We ran GAM on tetragonal CuAgIn12Bi2 [#139] (remark: doubtful: the cell and its end members may not have kept one structure) and found that its energy of mixing from AgIn6Bi and CuIn6Bi in the P4/mmm structure is -0.452 meV/atom.

When Cr3Si-type Ti3Pt is calculated with OFR2, the density of states within about 0.4 eV of the Fermi level is 1.246 states/eV per atom.

When Cl substituting for Te (site 2 of 3) in a sheet of Ta2Te3 (1 in 18) is calculated with PBEsol, the density of states within about 0.4 eV of the Fermi level is 0.438 states/eV per atom.

When tetragonal RuNi4Al5 [#83] is calculated with r2SCAN, the lattice constant a is 6.416 Å and the lattice constant c is 2.937 Å.

We ran PBEsol on LaNiGa3 [I-4m2] and found that its density of states within about 0.2 eV of the Fermi level is 0.511 states/eV per atom.

When lithium on the mercury site in orthorhombic CsNaHgS2 [#67] (1 in 6) is calculated with HISS (remark: doubtful: the run may have ended in a false, metastable or unconverged electronic or spin state), the calculated widest gap near the Fermi level is 3.052 eV and the calculated gap between filled and empty levels is 0.000 eV.

We ran r2SCAN on a neutral As-on-In antisite in La5In2As [I4/mcm] (32-atom cell) and found that its density of states within about 0.4 eV of the Fermi level is 0.923 states/eV per atom.

When SrV3O8 [C2/m] is calculated with HSE06 (remark: doubtful: it includes the strain energy of another functional's geometry), the formation energy is -2.67 eV/atom.

When bismuth on the arsenic site in cubic Cu3AsS4 [#215] (1 in 4) is calculated with r2SCAN, the density of states within about 0.4 eV of the Fermi level is 0.425 states/eV per atom.

When the (11-20) surface of TaVB4 [P6/mmm] (7.6 Å film) is calculated with r2SCAN, the mean distance to the nearest neighbour is 1.937 Å, the distance between the film's outermost nuclei is 6.119 Å and the shortest distance between two atoms is 1.710 Å.

When Cs2SeO4 [Fmmm] is calculated with r2SCAN, the density is 5.585 g/cm³, the mean distance to the nearest neighbour is 2.128 Å and the mean distance from Se to its 6 nearest neighbours is 1.902 Å. When Cs2SeO4 (Pnma) is measured, the density is 4.45 g/cm³.

When a neutral Co-on-Ti antisite (next to 10 Al and 2 Co) in Ti3CoAl8 [P2/m] (24-atom cell) is calculated with LDA, the density of states within about 0.4 eV of the Fermi level is 0.545 states/eV per atom.

When the (100) surface of SrCuCo2F8 [Cmmm] (10.2 Å film) is calculated with HISS, the electron affinity is 4.48 eV.

We ran r²SCAN+SOC on a neutral selenium monovacancy (site 2 of 6) in a sheet of PdZrWSe6 (27-atom cell) and found that its density of states within about 0.4 eV of the Fermi level is 0.207 states/eV per atom.

When iron on the nickel site in rhombohedral PdNi2Ge4 [#166] (1 in 8) is calculated with HSE06, the density of states within about 0.4 eV of the Fermi level is 0.286 states/eV per atom.

We ran PBEsol on the (100) facet of tetragonal SrTiN2 [#129] (13.5 Å film) and found that its electron affinity is 2.38 eV.

We ran LDA on neutral interstitial arsenic in orthorhombic Rb2As3 [#69] (30-atom cell, As-rich) (remark: doubtful: it includes the strain energy of another functional's geometry) and found that its formation energy is 0.84 eV.

When Be2Si2NAs3 [C2] is calculated with r2SCAN, the median energy of the optical transitions is 4.973 eV.

When a (11-20)-cut slab of GdB2 (about 8 Å thick, with Sc for the outermost Gd) is calculated with r2SCAN, the density of states within about 0.2 eV of the Fermi level is 0.365 states/eV per atom, the spin polarisation near the Fermi level is -32.55 % and the largest spin moment on one atom is 7.122 μB.

When strontium on the lanthanum site in hexagonal LaNi2Al3 [#191] (1 in 9) is calculated with PBEsol, the density of states within about 0.4 eV of the Fermi level is 0.648 states/eV per atom.

When the (110) surface of ScHfRhZn [P4mm] (9.1 Å film) is calculated with PBEsol, the density of states within about 0.2 eV of the Fermi level is 0.705 states/eV per atom.

We ran PBEsol on Pd2NiGe4 [C2/m] and found that its density of states within about 0.4 eV of the Fermi level is 0.402 states/eV per atom.

When carbon on the arsenic site (next to 3 Ga and 1 In) in monoclinic InGa3As3Sb [#6] (1 in 12) is calculated with r2SCAN, the lattice constant a is 6.837 Å, the lattice constant b is 4.079 Å, the lattice constant c is 7.062 Å, the mean distance from the doped site to its 4 nearest neighbours is 2.100 Å and the change in volume per atom is -4.249 %.

We ran vdW-DF-cx on the (11-20) facet of trigonal SrLaIr2Ga2 [#164] (4.3 Å film) (remark: doubtful: it includes the strain energy of another functional's geometry) and found that its surface energy is 1.22 J/m2.